Computed values

DFT (LDA) run on Ca2TiSiO6 (Fm-3m) (remark: doubtful) finished: directionally averaged hole effective mass (harmonic mean) = 1.037 m_e
DFT (r2SCAN) run on ordered KTa0.5Nb0.5O3 (P4mm, tetragonal), -1% biaxial strain in the (001) plane (remark: doubtful) finished: directionally averaged hole effective mass (harmonic mean) = 1.481 m_e
DFT (PBEsol) run on LiInS2 (lithium indium disulfide) (P3m1, trigonal) finished: directionally averaged hole effective mass (harmonic mean) = 0.797 m_e, shear modulus (VRH average) = 14.36 GPa, aggregate Young's modulus Y (VRH) = 38.10 GPa, c11 = 69.80 GPa, c12 = 35.77 GPa
DFT (PBE) run on ordered YTa0.5Nb0.5O4 (Immm, orthorhombic) finished: directionally averaged hole effective mass (harmonic mean) = 2.297 m_e